| formula | symmetry | case | theory | result |
|---|---|---|---|---|
| ZnSnF$_{4}$ | P$\bar{1}$, #2 | - | perturbation theory (r2SCAN) | electronic permittivity, as AMSET was given it 3.3 |
| Bi$_{2}$Te$_{2}$O$_{7}$ | C2/m, #12 | - | HSE06 | calculated band gap 3.61 eV |
| TaMoN | P4/nmm, #129 | - | r²SCAN | shear modulus 183 GPa; Young's modulus 462 GPa |
| CuCdAlS$_{3}$ | Cm, #8 | - | HSE06 | calculated band gap 1.93 eV |
| MgGa$_{2}$Te$_{2}$S$_{2}$ | P$\bar{3}$m1, #164 | - | r2SCAN+rVV10 | volume 25.9 Å³ per atom |
| Re$_{4}$As$_{5}$S$_{4}$ | F$\bar{4}$3m, #216 | - | r²SCAN | shear modulus 60 GPa; Young's modulus 150 GPa |
| KSrNb$_{2}$O$_{6}$F | Immm, #71 | - | GLLB-SC | calculated excess of the least direct gap over the band gap in GLLB-SC 0.63 eV |
| Ag2CuCoO4 | P2/m | (010) surface | r²SCAN | surface energy 1.27 J/m² |
| MgVO$_{3}$ | Cmcm, #63 | - | r2SCAN+U | free path beyond which half of the heat is carried at 300 K by the Boltzmann equation in r2SCAN+U 66.2 nm; share of the heat-carrying phonons' scattering that is by four-phonon collisions at 300 K by the Boltzmann equation in r2SCAN+U 21.9 % |
| SrPtSn | Pnma, #62 | (101)-oriented surface | r²SCAN | surface energy 0.64 J/m² |
| CuMgVO$_{4}$ | Cmcm, #63 | - | r2SCAN+U | energy of formation -2.23 eV per atom |
| Zr$_{5}$Sn$_{3}$N | P6$_{3}$/mcm, #193 | (10$\bar{1}$0)-oriented surface | r²SCAN | work function 4.21 eV |
| CuRh$_{2}$O$_{4}$ | I4$_{1}$/amd, #141 | - | r²SCAN | density 7.27 g/cm³; energy above competing phases 19 meV/atom; cohesive energy 4.59 eV/atom; states at Fermi level 0.33 per eV per atom |
| Ba$_{2}$TeF$_{2}$ | I4/mmm, #139 | - | rev-vdW-DF2 | density 5.52 g/cm³; energy above competing phases -13 meV/atom |
| Pd$_{2}$BiTe | P$\bar{6}$m2, #187 | - | r2SCAN+rVV10 | density 10.43 g/cm³; energy above competing phases -7 meV/atom; cohesive energy 3.85 eV/atom; states at Fermi level 0.46 per eV per atom |
| Ba$_{2}$LaAg$_{5}$S$_{6}$ | C2/m, #12 | - | r²SCAN | energy of formation -1.26 eV per atom |